DFT results

| compound | space group | theory | average volume per atom [Å³ per atom] |
|---|---|---|---|
| P2ScTa | P4/mmm | GGA-PBEsol | 16.5 |